First-principles data

Compound; Space group; System; Functional; Result
ordered In0.5Al0.5As0.5P0.25Sb0.25; Amm2; -; DFT-PBEsol; bulk modulus 61 GPa
(010) WP2 surface; Cmc21; film thickness 22.2 Å; SevenNet-l3i5 (machine-learned potential); surface energy 0.79 J/m²